Calculated properties

r²SCAN run on ZnNi₂Sc(110) (P4/mmm, No. 123), 8.8 Å thick film finished: surface energy = 1.27 J m-2
r²SCAN run on NbYAsO (P4/nmm, No. 129), neutral missing niobium atom (v_Nb), 32-atom supercell finished: average outward movement of the atoms coordinating the defect site = -0.084 Å, max. displacement of host atoms = 0.175 Å
PBEsol run on AlInCu₂S₄ (Fmm2, No. 42) finished: atomic volume = 19.3 Å3/atom
rev-vdW-DF2 run on In₅Pt(100) (I4/mcm, No. 140), 10.5 Å thick film finished: electronic density of states near the Fermi level (within about 0.2 eV) = 0.536 states/eV per atom
r²SCAN run on zinc-blende mercuric telluride, nickel replacing mercury (Ni_Hg), substituted fraction x = 1/16 finished: a-axis lattice constant = 6.519 Å, average bond length at the dopant site (4 nearest neighbors) = 2.537 Å, ΔV_atom/V_atom = -2.437 %
AM05 run on CaSrPI (R3m, No. 160), neutral missing phosphorus atom (v_P), 28-atom cell, chemical potentials of the pure elements (remark: doubtful: it includes the strain energy of another functional's geometry) finished: E_f = 4.25 eV
PET-OMAD-S+D3(BJ) (machine-learned potential) run on In4SiCS2 (I-42m) finished: transverse wave speed c_T in a polycrystalline solid = 2.513 km/s, Debye temperature from elastic constants = 294.3 K
PBEsol run on SrCaTa2N2O4 (Pm) finished: hole effective mass (harmonic mean over directions) = 0.710 m₀, VRH shear modulus G = 89.12 GPa, VRH-averaged elastic modulus E = 225.9 GPa, highest Gamma-point phonon wavenumber of the calculated cell = 966.1 cm-1, Poisson's ratio (Hill) = 0.268, longitudinal sound velocity v_l (polycrystalline) = 6.112 km/s
r2SCAN+rVV10 run on MnMg₂O₃ (C2/m, No. 12) finished: maximum atom-resolved spin moment = 4.355 μ_B
r2SCAN+SOC run on Pd₂SrBaP₂(112̄0) (P3̄m1, No. 164), 4.1 Å thick film finished: surface energy = 0.89 J m-2
r2SCAN+SOC run on AuBi (Fm-3m), (110) surface, 14.4 Å film finished: surface energy = 0.54 J m-2
r2SCAN+rVV10 run on Si₂SSe₃ (Cm, No. 8), chlorine replacing selenium (Cl_Se) (site 3 of 3), substituted fraction x = 1/18 finished: cell spin magnetic moment = 1 μ_B, maximum atom-resolved spin moment = 0.147 μ_B